Within PBEsol, InScN2 (space group P3m1, #156) (+1.5% biaxial strain in the (0001) plane) is found to have an E_strain of 3.843 meV/atom and a mean in-plane stress σ∥ (positive = tensile) of 2.702 GPa.